Simulation summary

Formula	Space group	Functional	Result
Lu1 O1 S1 Tl1	R-3m	r2SCAN+rVV10	theoretical density 8.72 g/cm³; atomisation energy per atom 5.53 eV/atom
Cd1 H6 Ru1 Y1	F-43m	DFT-r2SCAN	theoretical density 6.07 g/cm³; atomisation energy per atom 3.15 eV/atom; N(EF) 0.46 per eV per atom
Fe1 O6 Sr2 W1	C2/m	r2SCAN+U	theoretical density 6.69 g/cm³
Al1 B1 O3	C2/c	DFT-r2SCAN	theoretical density 3.81 g/cm³; E_compound − E_competing phases 50 meV/atom; atomisation energy per atom 6.57 eV/atom
Ag4 Pr1 Zn1	F-43m	DFT-r2SCAN	theoretical density 8.77 g/cm³; E_compound − E_competing phases 77 meV/atom; N(EF) 0.58 per eV per atom
Cu1 Ga1 Mn1 Se3	Cm	DFT-r2SCAN	theoretical density 5.15 g/cm³; E_compound − E_competing phases 22 meV/atom; atomisation energy per atom 3.60 eV/atom
B1 Hf3 N1	P21/m	DFT-r2SCAN	theoretical density 12.89 g/cm³; atomisation energy per atom 7.19 eV/atom; N(EF) 0.525 per eV per atom
As3 Ba1 Cr1 Mn3	Cmme	DFT-r2SCAN	theoretical density 5.64 g/cm³; E_compound − E_competing phases 31 meV/atom; atomisation energy per atom 3.69 eV/atom